We ran AM05 on TiCuB (P-3m1) (remark: doubtful: it includes the strain energy of another functional's geometry) and found that its ΔE$_{f}$ is -0.45 eV per atom.
When Hf2 Ta1 Te6 (C2/m) is calculated with BEEF-vdW, the ΔE$_{f}$ is -0.60 eV per atom.